First-principles data

Q: What does vdW-DF-C09 give for Ga2Pd5Pt in I4/mmm (remark: doubtful)?
A: The density of states within about 0.4 eV of the Fermi energy is 0.737 states/eV per atom.